Calculated properties

crystal & space group & case & theory & remark & ΔE$_f$ [eV] \\
\hline
orthorhombic SnIn$_2$Ba$_5$ & Fmmm, no. 69 & neutral antisite Sn on the In sublattice (site 1 of 2), 32-atom cell, from the pure elements & hybrid DFT (HSE06) & doubtful: it includes the strain energy of another functional's geometry & -0.98 \\